Calculated properties

PtZnSi [F-43m, cubic], cell parameters taken from PtCdSi by AM05 => density of states within about 0.2 eV of the Fermi level 0.459 states/eV per atom, mean Fermi velocity 8.806 10⁵ m/s
B1 LaAs by DFT (PBEsol) (remark: doubtful) => density of states within about 0.2 eV of the Fermi level 0.113 states/eV per atom
RuRhAl2 [P4/mmm, tetragonal], ε = +2% along [110], all other strain components zero by DFT (PBE) => density of states within about 0.2 eV of the Fermi level 0.454 states/eV per atom, mean Fermi velocity 4.972 10⁵ m/s, energy relative to the unstrained cell 5.716 meV/atom, uniaxial stress, positive in tension 6.584 GPa
CaFe2HfO6 [R32, rhombohedral], at 3 GPa by DFT (PBEsol) => density of states within about 0.2 eV of the Fermi level 0.511 states/eV per atom, spin polarisation near the Fermi level -58.62 %, largest spin moment on one atom 2.447 μB
Ga2SbCl [P-6m2, hexagonal] by r2SCAN meta-GGA => density of states within about 0.2 eV of the Fermi level 0.219 states/eV per atom
AlBP2 [P-3m1, trigonal] by r2SCAN meta-GGA (remark: doubtful: the cell's symmetry or starting geometry may have kept it from a lower structure) => density of states within about 0.2 eV of the Fermi level 0.300 states/eV per atom
WVP2I2 [P-6m2, hexagonal] by rev-vdW-DF2 => density of states within about 0.2 eV of the Fermi level 1.172 states/eV per atom
Mo4FeCoB4 [P4/m, tetragonal], under biaxial strain of +1% in the (110) plane by DFT (PBE) => density of states within about 0.2 eV of the Fermi level 0.577 states/eV per atom, spin polarisation near the Fermi level -17.50 %, largest spin moment on one atom 1.844 μB, energy relative to the unstrained cell 3.470 meV/atom, mean in-plane stress, positive in tension 5.534 GPa
IrSi [Pm-3m, cubic] by DFT (PBEsol) => density of states within about 0.2 eV of the Fermi level 1.144 states/eV per atom, mean Fermi velocity 3.428 10⁵ m/s, energy relative to the Pnma structure 407.8 meV/atom
Pb2RuTiO6 [I4/m] by DFT (PBEsol) => density of states within about 0.2 eV of the Fermi level 0.320 states/eV per atom, spin polarisation near the Fermi level -51.68 %, largest spin moment on one atom 1.304 μB
WMoP2As2 [Cm], -1% biaxial strain in the (100) plane by r2SCAN meta-GGA => density of states within about 0.2 eV of the Fermi level 0.163 states/eV per atom, energy relative to the unstrained cell 3.665 meV/atom, mean in-plane stress, positive in tension -3.654 GPa
In4NP2Sb [P-4m2, tetragonal], sheared by +6.75% between the [001] and [100] axes by DFT (PBEsol) (remark: doubtful) => density of states within about 0.2 eV of the Fermi level 0.094 states/eV per atom
NbTiS4 [P-3m1, trigonal] by DFT-LDA => density of states within about 0.2 eV of the Fermi level 0.418 states/eV per atom
Ti3PdSi4 [Pm], -2% biaxial strain in the (001) plane by LAK => density of states within about 0.2 eV of the Fermi level 0.555 states/eV per atom
Co2ZrSi2 [I4/mmm, tetragonal], (001) biaxial strain, ε∥ = +2%, ε⊥ = 0 by DFT (PBEsol) => density of states within about 0.2 eV of the Fermi level 0.596 states/eV per atom, energy relative to the unstrained cell 14.20 meV/atom, mean in-plane stress, positive in tension 8.230 GPa
ZrOHCl [Pmm2, orthorhombic], under biaxial strain of +1.6% in the (001) plane by PW91 => density of states within about 0.2 eV of the Fermi level 0.579 states/eV per atom, mean Fermi velocity 2.109 10⁵ m/s
Au3CdPb [P3m1, trigonal] by DFT (PBE) => density of states within about 0.2 eV of the Fermi level 0.289 states/eV per atom
Mo3CrN4 [P-3m1, trigonal], -1.6% uniaxial deformation along [1-100] by DFT (PBE) => density of states within about 0.2 eV of the Fermi level 0.573 states/eV per atom
TaW7 [C2/m, monoclinic], under biaxial strain of -1.5% in the (001) plane by DFT (PBEsol) => density of states within about 0.2 eV of the Fermi level 0.395 states/eV per atom, energy relative to the unstrained cell 12.36 meV/atom, mean in-plane stress, positive in tension -8.026 GPa
Ta3SiC4 [P-43m, cubic], +3% uniaxial deformation along [001] by rev-vdW-DF2 => density of states within about 0.2 eV of the Fermi level 0.560 states/eV per atom
Pb2TiMnO6 [P4/mmm, tetragonal] by WC => density of states within about 0.2 eV of the Fermi level 0.162 states/eV per atom, spin polarisation near the Fermi level 93.46 %, largest spin moment on one atom 2.657 μB
Cr2PBr2I [Pmm2, orthorhombic], ferromagnetic by rev-vdW-DF2 => density of states within about 0.2 eV of the Fermi level 0.317 states/eV per atom, spin polarisation near the Fermi level 99.93 %, largest spin moment on one atom 3.211 μB
rocksalt ScN [Fm-3m, cubic], under biaxial strain of -3% in the (001) plane by BLYP => density of states within about 0.2 eV of the Fermi level 0.015 states/eV per atom, energy relative to the unstrained cell 29.82 meV/atom, mean in-plane stress, positive in tension -14.37 GPa
Al4NPAs2 [Pmm2, orthorhombic] by DFT-LDA => density of states within about 0.2 eV of the Fermi level 0.205 states/eV per atom